First-principles data

InAlB2N4 [R3m] by PBEsol → density 4.931 g/cm³, mean distance to the nearest neighbour 1.682 Å, lattice constant a 2.946 Å, lattice constant c 29.49 Å, mean distance from the In site to its 4 nearest neighbours 2.050 Å
hexagonal niobium tungsten molybdenum sulfide (NbWMo2S8) [P-6m2] by rVV10 → volume 18.9 Å³/atom